Simulation summary

- bare CoSi2(111), ending in a Si-Co-Si trilayer, surface Co atom (bonded to 7 Si, and to Cl of the adsorbate; 0.5 Å below the adsorbate-free surface's top heavy atom) beside reacted SiH3Cl (split into SiH3 (on Co and Si) and Cl (on Co and Si)), coverage 0.91 per nm²: r²SCAN ΔSCF on r²SCAN+rVV10 geometries (remark: its lab check passed, but had no case like this; other products may be lower) ΔBE(Co 2p3/2) vs. the substrate peak -0.31 eV, Co 2p3/2 BE shift from the substrate line (initial-state part only) -0.13 eV, Co 2p3/2 final-state shift vs. the substrate line -0.18 eV
- clean Co(0001) surface, surface Co atom (bonded to 9 Co, and to Cl of the adsorbate; 0.1 Å above the adsorbate-free surface's top heavy atom) beside intact adsorbed SiMe3Cl, 1.19 nm⁻² coverage: r²SCAN ΔSCF on r²SCAN+rVV10 geometries (remark: its lab check passed, but had no case like this; at best metastable, as a reacted form is lower; about the mean of a spin-split line) ΔBE(Co 2p3/2) vs. the substrate peak -0.18 eV, Co 2p3/2 BE shift from the substrate line (initial-state part only) -0.23 eV, Co 2p3/2 final-state shift vs. the substrate line 0.05 eV